Computed values

[r²SCAN on HSE06 geometries] β-Ga2O3, Ti_Ga–Ca_Ga complex, charge +1, spin 1/2, on the Ga site with 6 O at a mean 2.00 Å and the Ga site with 6 O at a mean 2.00 Å, about C1 symmetry, nucleus: Ca with 6 O at 2.14 to 2.30 Å, part of the defect, 2.3 Å from the atom with the most spin (remark: the isotropic part lacks core polarization): isotropic ⁴³Ca hyperfine coupling a = 2.79 MHz, axial ⁴³Ca hyperfine coupling b (A∥ = a + 2b) = -0.30 MHz